Calculated properties

According to DFT (r2SCAN), Rh-site Bi (Bi(Rh)) in ZnRhF6 (space group R-3) (1 out of 4) has a M_tot per cell of 3.994 μB and a largest local spin magnetic moment μ_spin of 0.757 μB.
At the DFT (r2SCAN) level, a neutral F vacancy (Vac(F)) (site 6 of 6) in BaVSnF6 (space group P1) (27-atom supercell) shows a M_tot per cell of 8 μB and a largest local spin magnetic moment μ_spin of 2.408 μB.
According to WC, a neutral K interstitial (K(i)) in KGeVCl6 (space group P312) (27-atom supercell) has a M_tot per cell of 7 μB and a largest local spin magnetic moment μ_spin of 2.086 μB.
At the DFT (r2SCAN) level, a neutral P vacancy (V(P)) (site 3 of 3) in In6P3As2Sb (space group Pm) (24-atom supercell) (remark: doubtful: the moment doesn't fit the electron count, so bands are partly filled on this k-mesh) shows a M_tot per cell of 0.868 μB and a largest local spin magnetic moment μ_spin of 0.102 μB.
According to DFT (PBEsol), Na-site Mg (Mg(Na)) (site 3 of 3) in Na5NpO6 (space group C2/m) (1 out of 15) has a M_tot per cell of 1 μB and a largest local spin magnetic moment μ_spin of 0.336 μB.
According to DFT (PBEsol), a neutral As vacancy (V(As)) (site 3 of 4) in a sheet of SiAs2 (48-atom supercell) has a M_tot per cell of 0.992 μB and a largest local spin magnetic moment μ_spin of 0.124 μB.
At the DFT-LDA level, Hg-site Re (Re(Hg)) in cinnabar (HgS) (1 out of 12) shows a M_tot per cell of 1 μB and a largest local spin magnetic moment μ_spin of 0.524 μB.
According to DFT (r2SCAN), a neutral O interstitial (O(i)) in VTiTaO6 (space group P4_2nm) (36-atom supercell) has a M_tot per cell of 6 μB and a largest local spin magnetic moment μ_spin of 1.198 μB.
According to DFT-LDA, S-site Cl (Cl(S)) (site 1 of 2) in HgZn5S4Te2 (space group R3) (1 out of 8) (remark: doubtful) has a M_tot per cell of 0.000 μB and a largest local spin magnetic moment μ_spin of 0.000 μB.
At the DFT (PBEsol) level, Ti substituting for Sc (site 3 of 3) in MgSc5Zn4 (space group P4/mmm) (1 in 20) (remark: doubtful) shows a M_tot per cell of 1.202 μB.
According to SOGGA, Sc-site Hf (Hf(Sc)) (site 1 of 2) in Sc2TiO5 (space group Cmc2_1) (1 out of 12) has a M_tot per cell of 1.002 μB and a largest local spin magnetic moment μ_spin of 0.445 μB.
At the DFT (PBEsol) level, Mg-site Al (Al(Mg)) (next to 3 S and 1 Te) in ordered Mg0.25Zn0.75S0.5Te0.5 (space group P3m1) (1 out of 6) (remark: doubtful) shows a M_tot per cell of 0.193 μB and a largest local spin magnetic moment μ_spin of 0.029 μB.